DFT results

compound	space group	case	functional	result
hexagonal NaTe	P63/mmc	cell parameters taken from NaSe	r2SCAN	mean nearest-neighbour distance 2.885 Å; mean distance between the Te site and its first-shell neighbors 2.767 Å
TaMoAs2	Imm2	+2% biaxial strain in the (100) plane, other dimensions held	r2SCAN	mean nearest-neighbour distance 2.610 Å; shortest As–neighbor distance in the first coordination shell 2.597 Å; largest As–ligand distance in the first coordination shell 2.644 Å
Ga2Al4PNAs4	Cm	+1.5% shear strain between [001] and [010]	HSE06	mean nearest-neighbour distance 2.207 Å; shortest Al–neighbor distance in the first coordination shell 1.926 Å; largest Al–ligand distance in the first coordination shell 2.422 Å
monoclinic Nb5Ga	P2/m	uniaxial strain ∥ [100]: +1.5%, transverse dimensions constant	r2SCAN	mean nearest-neighbour distance 2.816 Å; shortest Nb–neighbor distance in the first coordination shell 2.783 Å; largest Nb–ligand distance in the first coordination shell 3.441 Å
orthorhombic TaW3Mo4	Pmmm	cell parameters taken from TaNb3Mo4	r2SCAN	mean nearest-neighbour distance 2.769 Å; avg. NN distance at the W site (8 neighbors) 2.780 Å
tetragonal LiZnAsO4	I-4	cell parameters taken from LiZnPO4	r2SCAN	mean nearest-neighbour distance 1.758 Å; avg. NN distance at the As site (4 neighbors) 1.692 Å
monoclinic Sc2GaN3	P21/m	cell parameters taken from Sc2InN3	r2SCAN	mean nearest-neighbour distance 2.235 Å; avg. NN distance at the Ga site (6 neighbors) 2.255 Å
tetragonal SrCdO2	P4/mmm	cell parameters taken from SrCuO2	r2SCAN	mean nearest-neighbour distance 2.116 Å; avg. NN distance at the Cd site (4 neighbors) 1.953 Å